DFT results

clean (110) surface of tungsten, reaction Hf(NMe2)4 → Hf(NMe2)3* + NMe2* (Hf(NMe2)4 = tetrakis(dimethylamido)hafnium) at a full inhibitor layer of acetic acid (bound by AcOH → C2H3O2* + ½ H2; 7.4 per nm²), less one molecule per cell,, 1.48 nm² supercell, gas pressure 10 Pa by transition-state theory on rev-vdW-DF2//r2SCAN+rVV10 (remark: not checked against measurements; from a constrained structure, not a true saddle; the final products' energy is unknown; the inhibitors move aside, over an unknown barrier; with estimated vibrations) → log10 of the net rate per site in s⁻¹, ignoring competing reactions (150 °C) -51.0, log10 of the net rate per site in s⁻¹, ignoring competing reactions (250 °C) -42.6, log10 of the net rate per site in s⁻¹, ignoring competing reactions (350 °C) -36.9